| crystal | case | theory | remark | oxygen-17 quadrupolar coupling C_Q [MHz] |
|---|---|---|---|---|
| amorphous InGaZnO$_{4}$ generated with a cooling rate of 3 K/ps | O atom (bonded to 2 In and 1 Ga; 2.92 Å from the defect) at interstitial H (charge -1; as H on metal; nearest metals Ga at 1.6 Å, Zn at 2.0 Å, Ga at 2.7 Å, Ga at 2.8 Å and Zn at 3.0 Å) | LAK on r2SCAN geometries | such values missed their lab check; a learned potential made the glass; usually not the lowest form at this charge | 4.89 |